Calculated properties

Calculations on the reaction O-H* + GeCl4 + pyridine → O-GeCl3* + pyridine·HCl (first ligand exchange) on α-cristobalite SiO2(101) with 4.9 single silanols per nm² (1.63 nm² cell) with r2SCAN+rVV10 yield a highest occupied level of the slab (before the step, relative to vacuum) of -8.31 eV, a lowest unoccupied level of the slab (before the step, relative to vacuum) of -1.60 eV, a highest occupied level of the slab (after the step, with any gaseous product gone, relative to vacuum) of -7.85 eV and a lowest unoccupied level of the slab (after the step, with any gaseous product gone, relative to vacuum) of -3.12 eV. With r2SCAN+rVV10, we obtain for the reaction Si-H* + SiH(NMe2)3 → Si-NMe2* + SiH2(NMe2)2 (ligand's swap with surface hydrogen) on (2×1) dimer reconstruction of silicon (100) bearing one chemisorbed hydrogen atom on each dimer atom (1.18 nm² cell) (remark: its k-points omit Γ, so the gap may be too wide) a highest occupied level of the slab (before the step, relative to vacuum) of -5.26 eV, a lowest unoccupied level of the slab (before the step, relative to vacuum) of -3.56 eV, a highest occupied level of the slab (after the step, with any gaseous product gone, relative to vacuum) of -4.89 eV and a lowest unoccupied level of the slab (after the step, with any gaseous product gone, relative to vacuum) of -3.29 eV. Calculations on the reaction O-H* + SiI4 → O-SiI3* + HI (first ligand exchange) on hydroxylated α-Al2O3(0001), with 15.3 bridging OH per nm² (1.37 nm² cell) with r2SCAN+rVV10 yield a highest occupied level of the slab (before the step, relative to vacuum) of -5.57 eV, a lowest unoccupied level of the slab (before the step, relative to vacuum) of -0.60 eV, a highest occupied level of the slab (after the step, with any gaseous product gone, relative to vacuum) of -6.18 eV and a lowest unoccupied level of the slab (after the step, with any gaseous product gone, relative to vacuum) of -2.74 eV.